First-principles data

- CsTi₂W₅Si₁₄N₂₈ in Pm: r2SCAN cell volume per atom 13.2 A^3/atom
- SrCe2O4 in Fd-3m: HSE06 theoretical direct band gap 2.47 eV, theoretical band gap in the presence of spin-orbit coupling 2.44 eV
- TaVC in P3m1: r2SCAN net magnetic moment μ 0.00 Bohr magnetons per atom
- NiPt₃Zn₄(101) slab in I4/mmm, no spin: r2SCAN surface formation energy 1.47 J/m²